| Formula | Symmetry | System | Theory | Remark | γ_surf [J m⁻²] |
|---|---|---|---|---|---|
| anti-NiAs-type NbN(10-10) surface | - | t_film = 10.2 Å | PBE | doubtful: it includes the strain energy of another functional's geometry | 2.34 |
| PbGe2C(11-20) surface | P-6m2 | t_film = 9.8 Å | PBE | - | 0.52 |
| WNbSi4(010) surface | P2_1/m | t_film = 6.9 Å | PBE | - | 2.17 |
| t-HfO2(100) surface | - | t_film = 3.5 Å | LDA | - | 1.25 |